{"compound": "CdY2ScC", "space_group": "P4/mmm, #123", "method": "r2SCAN+SOC", "density of states within about 0.2 eV of the Fermi level [states/eV per atom]": 0.716}
{"compound": "LiLa2CuO2S2", "space_group": "P-4m2, #115", "system": "-1.6% biaxial strain parallel to (100)", "method": "TASK", "calculated smallest direct gap [eV]": 2.934}
{"compound": "MgYNO", "space_group": "P4/mmm, #123", "method": "LAK", "calculated smallest direct gap [eV]": 1.815}
{"compound": "InGaAl2P4", "space_group": "Cm", "system": "-4.5% biaxial strain in the (001) plane", "method": "MS1", "calculated band gap [eV]": 1.41}